In6TeO12 in R-3 | DFT (r2SCAN) | mean Bader charge (In): 2.00 e | mean Bader charge (Te): 3.43 e | mean Bader charge (O): -1.28 e